Computed values

[DFT (PBEsol)] Q³ α-cristobalite SiO2(101) surface (4.9 SiOH nm⁻²), band of the Si-O stretch of OH bonded to Si (the higher in wavenumber of 2 such; one mode per cell) at the reacting site after the step O-Hf(C5H5)2Cl* + H2O → O-Hf(C5H5)2(OH)* + HCl (earlier: HfCp2Cl2 binds at O-H and loses Cl as HCl), 1.6 nm² cell (remark: another conformer than in r2SCAN+rVV10; the product may have lower forms): ⟨d⟩ of the stretching bonds = 1.607 Å
[DFT (PBEsol)] hydroxylated (-111) surface of monoclinic HfO2 with 2.3 terminal OH/nm² and 2.3 bridging OH/nm², band of the antisymmetric Mo-O stretch of O bonded to Hf and Mo (the higher in wavenumber of 2 such; 2 modes per cell) at the reacting site after the step O-H* + O-MoO2Cl* → (O)2MoO2* + HCl (earlier: MoO2Cl2 binds at O-H and loses Cl as HCl), 1.3 nm² cell (remark: other bonds also changed, which the equation doesn't show; the product may have lower forms): ⟨d⟩ of the stretching bonds = 1.831 Å
[rev-vdW-DF2] otherwise H-terminated Si(001)-2×1, band of the antisymmetric C-H stretch of CH3 bonded to Si (2 modes per cell) at the reacting site after the step SiH3CH3(g) → SiH3* + CH3* (at the two atoms of one dimer (bare Si and bare Si)), 2.4 nm² cell (remark: the product may have lower forms): ⟨d⟩ of the stretching bonds = 1.102 Å
[rev-vdW-DF2] Ru(0001), with a quarter layer of O in hcp hollows (2×2), band of the symmetric Ru-C stretch of CH bonded to two C and Ru (one mode per cell) at the reacting site after the step RuCp2 → Ru(C5H5)* + C5H5*, 1.0 nm² cell (remark: another conformer than in r2SCAN+rVV10; the product may have lower forms): ⟨d⟩ of the stretching bonds = 2.201 Å